First-principles data

* otherwise H-covered Ge(110), reaction In(CH3)3(g) → In(CH3)2* + CH3* (dissociative adsorption) at two bonded surface atoms (bare Ge and bare Ge), 1.36 nm² cell: r2SCAN+rVV10 (remark: this method missed its lab check on barriers) Ea (relative to the adsorbed state) 0.07 eV, saddle-point energy relative to the separated reactants -0.67 eV, Ea,rev 1.86 eV, overall activation energy, largest rise from any state to a later one 0.07 eV
* α-cristobalite SiO2(101) surface with 4.9 single silanol groups/nm², reaction O-SiH2(NHtBu)* + NH3 → O-SiH(NH2)(NHtBu)* + H2 (co-reactant's ligand exchange; following O-H* + SiH2(NHtBu)2 → O-SiH2(NHtBu)* + tBuNH2; the grafted Si is bonded to one O of the surface), slab area 1.63 nm² per cell: r2SCAN+rVV10 (remark: this method missed its lab check on barriers; a higher saddle may lie on the way) forward barrier from the adsorbed state 1.47 eV, relative energy of the TS (separated reactants = 0) 0.78 eV